First-principles data

When Mn on Ga's site next to interstitial Li in wurtzite GaN in P63mc (charge +1, spin 2, about C1 symmetry, nucleus: Ga with 4 N at 1.94 to 1.96 Å, 3.14 Å from the atom with the most spin) is calculated with PBEsol on HSE06 geometries, the quadrupole coupling eQVzz/h of ⁶⁹Ga is 6.94 MHz and the net spin on the atom (in its Voronoi cell) is 0.011 electrons.